Computed values

1. B20 NiSi (P213), (001) surface, 6.7 Å film: DFT (LDA) work function 4.74 eV; vs measured: NiSi (Pnma): work function = 4.82 eV
2. TiHfCN (R3m, rhombohedral), neutral antisite hafnium on the titanium sublattice, 28-site supercell, all Δμ = 0 relative to the elemental phases: PET-MAD-S 1.6 (machine-learned potential) formation energy -0.01 eV
3. MgHgSeTe (R3m, rhombohedral), neutral antisite magnesium on the tellurium sublattice, periodic cell with 28 atoms: HSEsol (remark: doubtful) net spin moment of the cell 2 μB
4. Ga2AlN3 (R3), S substituting for N (site 3 of 4), 16.7% S: DFT-PBE (remark: doubtful) lattice constant a 5.739 Å
5. ScAlO3 (R3c, rhombohedral): SevenNet-l3i5 (machine-learned potential) elastic constant C44 95.62 GPa, Poisson's ratio (Hill average) 0.279, longitudinal speed of sound in a polycrystal 8.885 km/s, transverse speed of sound in a polycrystal 4.920 km/s, elastic Debye temperature 756.2 K; vs measured: ScAlO3 (Pnma): longitudinal speed of sound = 9.25 km/s (polycrystal, bulk density 4.15 g/cm3); ScAlO3 (perovskite, Pnma): transverse speed of sound = 5.72 km/s (isotropic aggregate value)
6. Al2NP (Pmn21, orthorhombic): DFT (LDA) volume 14.2 Å³ per atom
7. Cr2Te3 (R-3, rhombohedral): DFT-PBEsol (remark: without LO-TO splitting) highest zone-center phonon 232 cm⁻¹
8. YSc2AlN4 (Pmmm, orthorhombic), oxygen-on-nitrogen substitution (next to 2 Al and 4 Sc), 1 of 16 replaced: DFT (LDA) substitution energy -3.39 eV
9. MnBi2Te4 (R-3m, rhombohedral), two-dimensional (2D) nanosheet, 1L: rev-vdW-DF2 ionization energy 4.91 eV
10. ordered Hf0.8Zr0.2C(110) slab (C2/m, monoclinic), t_film = 6.2 Å: DFT-PBE (remark: doubtful: it includes the strain energy of another functional's geometry) surface energy 3.64 J/m²
11. 1T-LiTiS2 (P-3m1), As substituting for S, 5.56% As: optB88-vdW density of states within about 0.4 eV of the Fermi level 0.445 states/eV per atom
12. TlI (Cmcm, orthorhombic), two-dimensional (2D) nanosheet, 3-layer stack: rev-vdW-DF2 cleavage energy 0.33 J/m²
13. NaBH4 (P42/nmc), (001) surface, 8.7 Å film: PBEsol+D3(BJ) electron affinity 0.87 eV
14. C15 TaCo2, nickel-on-cobalt substitution, 1 of 16 replaced: SevenNet-l3i5 (machine-learned potential) substitution energy -0.05 eV
15. SnF2(001) slab (P41212, tetragonal), t_film = 19.3 Å: PBE0@PBE calculated band gap 5.01 eV
16. TiNbC2(11-20) slab (R-3m, rhombohedral), t_film = 9.3 Å: DFT-r2SCAN (remark: doubtful: it includes the strain energy of another functional's geometry) surface energy 3.54 J/m²